First-principles data

Within r2SCAN, Sn-119 Mossbauer data on Sr2MnSn2O8 (strontium manganese tin oxide) (C2/m) is found to have an isomer shift against CaSnO3 or SnO2 (Sn) of 0.28 mm/s, a quadrupole splitting (Sn) of -0.89 mm/s, a field gradient Vzz (Sn) of 10.3 ×10²¹ V/m² and a field gradient's asymmetry (Sn) of 0.52.